Computed values

Task: estimate the harmonic transition-state theory on optB88-vdW//rev-vdW-DF2 result for dissociation of adsorbed MoO₂Br₂ into MoO₂Br* and Br* on Si-terminated t-MoSi₂(112) (tetragonal) (remark: the same calculation in rev-vdW-DF2 missed its lab check on barriers).
Answer: log10 of the forward rate coefficient in s⁻¹ at 200 °C 11.1, log10 of the forward rate coefficient in s⁻¹ at 300 °C 11.3, log10 of the forward rate coefficient in s⁻¹ at 400 °C 11.5 and log10 of the reactive sticking probability at 300 °C 0.0

Task: estimate the harmonic transition-state theory on RPBE//rev-vdW-DF2 result for the reaction Rh(C2H4)2(Cp)* + H* → Rh(C2H4)2* + CpH* on Rh(211) (remark: only an estimate, as no saddle converged).
Answer: log10 of the forward rate constant in site⁻¹ s⁻¹ at 200 °C and unit coverages 5.3, log10 of the forward rate constant in site⁻¹ s⁻¹ at 300 °C and unit coverages 6.7 and log10 of the forward rate constant in site⁻¹ s⁻¹ at 400 °C and unit coverages 7.8